DFT results

Compound  Symmetry  Method  Lowest zone-center optical phonon frequency (negative if imaginary) [1/cm]
In5CoHf  P4/mmm  HSE06 hybrid DFT  74.25